Within DFT-LDA, the (100) surface of YZnGa3 [I4mm] (12.5 Å film) is found to have a density of states within about 0.2 eV of the Fermi energy of 0.288 states/eV per atom.

TaSiP [P4/nmm, No. 129] was studied in r²SCAN, where its density of states within about 0.2 eV of the Fermi energy equals 0.217 states/eV per atom.

Within r²SCAN, the (112̄0) surface plane of intermetallic Ru₃Ir₂Ni [P3m1, No. 156] (film thickness 6.7 Å) is found to have a density of states within about 0.2 eV of the Fermi energy of 1.421 states/eV per atom.

A (0001) slab of intermetallic Ru₂Co₅ (≈14-Å-thick layer, film plane {111} in the underlying cubic frame, outermost Ru exchanged for Ir) was studied in HSE, where its density of states within about 0.2 eV of the Fermi energy equals 0.282 states/eV per atom, its DOS spin polarization near EF equals -8.75 % and its largest on-site spin moment equals 2.201 μ_B.

The (100) surface plane of intermetallic FeCoPd₂ [I4/mmm, No. 139] (film thickness 7.5 Å) was studied in TASK, where its density of states within about 0.2 eV of the Fermi energy equals 0.643 states/eV per atom, its DOS spin polarization near EF equals -69.33 % and its largest on-site spin moment equals 3.489 μ_B.

Within r²SCAN, the (110) surface of Ta4Rh5In [P4/mmm] (4.1 Å film) is found to have a density of states within about 0.2 eV of the Fermi energy of 0.749 states/eV per atom.

Within r²SCAN, lanthanum osmium germanide (LaOsGe₃) [I4mm, No. 107] is found to have a density of states within about 0.2 eV of the Fermi energy of 0.372 states/eV per atom.

The (001) surface plane of intermetallic ZrTiAg [P4/nmm, No. 129] (film thickness 9.3 Å) was studied in TM, where its density of states within about 0.2 eV of the Fermi energy equals 1.229 states/eV per atom.